DFT results

With r2SCAN+SOC, we obtain for CFe2Ga2Sc2 in No. 12 an orbital magnetic moment of iron with spins along [1 0 0.66] of 0.052 μB and a m_orb(Fe) for M ∥ b of 0.037 μB.

With r2SCAN+SOC, we obtain for C6H12Cl2MnN4O2 in No. 14 an orbital magnetic moment of manganese with spins along [−0.01 0 1] of 0.003 μB and an orbital magnetic moment of manganese with spins along [1 0 0.11] of 0.003 μB.

With r2SCAN+SOC, we obtain for Mn2Rh3V in No. 47 a manganese orbital moment m_orb for S ∥ c of 0.015 μB and a m_orb(Mn) for M ∥ b of 0.014 μB.

With r2SCAN+SOC, we obtain for Al4CoFe3 in No. 123 a cobalt orbital moment m_orb for S ∥ c of 0.025 μB and a Co orbital magnetic moment (spin quantization axis along a) of 0.030 μB.

Calculations on Cr3GaSe8V in No. 160 with r2SCAN+SOC yield a chromium orbital moment m_orb for S ∥ c of -0.002 μB and a Cr orbital magnetic moment (spin quantization axis along a) of -0.004 μB.

Calculations on AuGaV in No. 129 with r2SCAN+SOC yield a gold orbital moment m_orb for S ∥ c of 0.001 μB and an Au orbital magnetic moment (spin quantization axis along a) of 0.006 μB.

With r2SCAN+SOC, we obtain for HfCrAl6 in P4/mmm a hafnium orbital moment m_orb for S ∥ c of -0.005 μB, a chromium orbital moment m_orb for S ∥ c of 0.010 μB, a Hf orbital magnetic moment (spin quantization axis along a) of -0.011 μB and a Cr orbital magnetic moment (spin quantization axis along a) of 0.015 μB.

With r2SCAN+SOC, we obtain for FeIn2O7Sb in No. 74 a m_orb(Fe) for M ∥ b of 0.017 μB and an iron orbital moment m_orb for S ∥ c of 0.014 μB.

Calculations on γ-FeNaO2 with r2SCAN+SOC yield an iron orbital moment m_orb for S ∥ c of 0.016 μB and a Fe orbital magnetic moment (spin quantization axis along a) of 0.016 μB.

Calculations on Al2CoIr2NiTi2 in No. 115 with r2SCAN+SOC yield a cobalt orbital moment m_orb for S ∥ c of 0.030 μB and a Co orbital magnetic moment (spin quantization axis along a) of 0.031 μB.

Calculations on AsMn2PSr in No. 107 with r2SCAN+SOC yield a manganese orbital moment m_orb for S ∥ c of 0.013 μB and a Mn orbital magnetic moment (spin quantization axis along a) of 0.012 μB.

With r2SCAN+SOC, we obtain for Ni2Pt3Cu3 in Immm a m_orb(Ni) for M ∥ b of 0.025 μB and a Ni orbital magnetic moment (spin quantization axis along a) of 0.019 μB.

Calculations on Zr2WCo3 in R-3m with r2SCAN+SOC yield a zirconium orbital moment m_orb for S ∥ c of -0.005 μB and a Zr orbital magnetic moment (spin quantization axis along a) of 0.004 μB.

With r2SCAN+SOC, we obtain for Au4InTi in No. 47 a titanium orbital moment m_orb for S ∥ c of 0.065 μB.

Calculations on MnS4V in No. 10 with r2SCAN+SOC yield an orbital magnetic moment of manganese with spins along [1 0 −0.08] of 0.002 μB, an orbital magnetic moment of vanadium with spins along [1 0 −0.08] of -0.020 μB and a m_orb(Mn) for M ∥ b of 0.002 μB.

With r2SCAN+SOC, we obtain for Mn2Ni3Zn in P4/mmm a manganese orbital moment m_orb for S ∥ c of 0.014 μB and a Mn orbital magnetic moment (spin quantization axis along a) of 0.013 μB.

Calculations on CrNbP in No. 62 with r2SCAN+SOC yield a m_orb(Cr) for M ∥ b of 0.010 μB and a Cr orbital magnetic moment (spin quantization axis along a) of 0.009 μB.

With r2SCAN+SOC, we obtain for CrO7P2Zn in No. 2 an orbital magnetic moment of chromium with spins along [0 −0.48 1] of -0.032 μB and an orbital magnetic moment of chromium with spins along [0 1 0.08] of -0.011 μB.

Calculations on Cl4InMnRb in No. 11 with r2SCAN+SOC yield a m_orb(Mn) for M ∥ b of 0.005 μB and an orbital magnetic moment of manganese with spins along [1 0 0.23] of 0.005 μB.

With r2SCAN+SOC, we obtain for MgFeRh2 in P4/mmm an iron orbital moment m_orb for S ∥ c of 0.061 μB, a rhodium orbital moment m_orb for S ∥ c of 0.045 μB, a Fe orbital magnetic moment (spin quantization axis along a) of 0.052 μB and a Rh orbital magnetic moment (spin quantization axis along a) of 0.043 μB.

Calculations on CrIrRh in No. 107 with r2SCAN+SOC yield an orbital magnetic moment of iridium with spins along [1 −1 0] of 0.007 μB and an orbital magnetic moment of iridium with spins along [110] of 0.037 μB.

With r2SCAN+SOC, we obtain for FeIrMoNi in No. 119 a molybdenum orbital moment m_orb for S ∥ c of 0.014 μB, a nickel orbital moment m_orb for S ∥ c of -0.007 μB, an orbital magnetic moment of molybdenum with spins along [110] of 0.008 μB and an orbital magnetic moment of iron with spins along [110] of 0.073 μB.

With r2SCAN+SOC, we obtain for MnTe3Zn2 in No. 156 an orbital magnetic moment of manganese with spins along [0.50 1 −0.79] of 0.030 μB and a Mn orbital magnetic moment (spin quantization axis along a) of 0.026 μB.

Calculations on FeRuTa6 in No. 139 with r2SCAN+SOC yield a ruthenium orbital moment m_orb for S ∥ c of 0.012 μB and a Ru orbital magnetic moment (spin quantization axis along a) of 0.010 μB.

Calculations on Fe4TaZr5 in No. 123 with r2SCAN+SOC yield a tantalum orbital moment m_orb for S ∥ c of -0.028 μB and a Ta orbital magnetic moment (spin quantization axis along a) of -0.008 μB.

Calculations on Ni3Ir2Pt2 in C2/m with r2SCAN+SOC yield an orbital magnetic moment of iridium with spins along [0.20 0 1] of 0.053 μB, an orbital magnetic moment of platinum with spins along [0.20 0 1] of 0.072 μB, a m_orb(Ir) for M ∥ b of 0.070 μB and a m_orb(Pt) for M ∥ b of 0.081 μB.

Calculations on K4O4Rh in No. 12 with r2SCAN+SOC yield an orbital magnetic moment of rhodium with spins along [−0.89 −0.01 1] of 0.000 μB, an orbital magnetic moment of oxygen with spins along [−0.89 −0.01 1] of 0.010 μB, an orbital magnetic moment of rhodium with spins along [0.57 −0.12 1] of 0.086 μB and an orbital magnetic moment of oxygen with spins along [0.57 −0.12 1] of 0.001 μB.

Calculations on Fe2CoPtN in P4/mmm with r2SCAN+SOC yield an iron orbital moment m_orb for S ∥ c of 0.061 μB, a cobalt orbital moment m_orb for S ∥ c of 0.045 μB and a Fe orbital magnetic moment (spin quantization axis along a) of 0.065 μB.

Calculations on MnO5S in No. 15 with r2SCAN+SOC yield an orbital magnetic moment of manganese with spins along [1 0 0.26] of -0.014 μB and a m_orb(Mn) for M ∥ b of -0.017 μB.

With r2SCAN+SOC, we obtain for Co8W in No. 139 a tungsten orbital moment m_orb for S ∥ c of 0.043 μB and a W orbital magnetic moment (spin quantization axis along a) of 0.075 μB.

With r2SCAN+SOC, we obtain for CFeMgRu2 in No. 123 an iron orbital moment m_orb for S ∥ c of 0.065 μB, a carbon orbital moment m_orb for S ∥ c of 0.001 μB and a C orbital magnetic moment (spin quantization axis along a) of -0.003 μB.

Calculations on Fe3Ir in P2/m with r2SCAN+SOC yield a m_orb(Ir) for M ∥ b of 0.106 μB and an orbital magnetic moment of iridium with spins along [0.13 0 1] of 0.110 μB.